Simulation summary

LaPtGe3 (I4mm) / r²SCAN / states at Fermi level with spin-orbit coupling 0.25 per eV per atom
Zr3Ti2Cu3 (Immm) / r²SCAN / bulk modulus 118 GPa
La5TaN6 (C2/m) / r²SCAN / permittivity at 633 nm (ε1) 5.1 / permittivity at 633 nm (ε2) 3.1
Ni5InTe (P4/mmm) / r²SCAN / states at the Fermi level per eV per atom of its element (Ni 3d) 0.62 / states at the Fermi level per eV per atom of its element (In 5s) 0.020 / states at the Fermi level per eV per atom of its element (In 5p) 0.30 / states at the Fermi level per eV per atom of its element (Te 5s) 0.056 / states at the Fermi level per eV per atom of its element (Te 5p) 0.31
ThFe2Al10 (Cmcm) / r²SCAN / mean Bader basin volume (Th) 22.6 Å³ / mean Bader basin volume (Fe) 24.1 Å³ / mean Bader basin volume (Al) 13.4 Å³
PuOF (P4/nmm) / r²SCAN+U / formation energy -3.9 eV/atom
SrIn2Se4 (Cccm) / r²SCAN+rVV10 / electron effective mass 0.38 m_e
CaRh12B6 (R-3m) / r²SCAN / plasma frequency 3.10 eV / rms Fermi velocity 2.43 ×10⁵ m/s / resistivity times mean free path 14.0 ×10⁻¹⁶ Ω m² / lowest plasma frequency 2.95 eV / highest plasma frequency 3.36 eV / resistivity times mean free path along best axis 13.0 ×10⁻¹⁶ Ω m²
Cs2CaP4O12 (I-4) / r²SCAN / volume 16 Å³/atom
A-type Y2O3 (P-3m1) / GW (G₀W₀@r²SCAN) / theoretical band gap 6.3 eV [measured: Y2O3 (Ia-3): band gap 5.8 eV]
FeSn4 (I4/mmm) / r²SCAN / Curie Weiss temperature 73 K
La8Ge5Te (I-4) / r²SCAN / elastic constant (C11) 92.5 GPa / elastic constant (C12) 24.6 GPa / elastic constant (C13) 30.5 GPa / elastic constant (C33) 97.7 GPa / elastic constant (C44) 24.6 GPa / elastic constant (C66) 21.9 GPa
Zr4SnN3 (P63/mmc) / r²SCAN / field gradient Vzz (Sn) -27.8 ×10²¹ V/m² / field gradient's asymmetry (Sn) 0.00
Ni2Rh2Zn (C2/m) / r²SCAN / permittivity at 633 nm (ε1) -15 / permittivity at 633 nm (ε2) 32
C12H18O4 (Cc) / r²SCAN+rVV10 / mean Bader basin volume (C) 8.7 Å³ / mean Bader basin volume (H) 6.2 Å³ / mean Bader basin volume (O) 14.6 Å³
Ni3Pt3Ga2 (Pmmm) / r²SCAN / plasma frequency 3.81 eV / rms Fermi velocity 4.06 ×10⁵ m/s / resistivity times mean free path 14.9 ×10⁻¹⁶ Ω m² / lowest plasma frequency 3.61 eV / highest plasma frequency 4.08 eV / resistivity times mean free path along best axis 13.9 ×10⁻¹⁶ Ω m²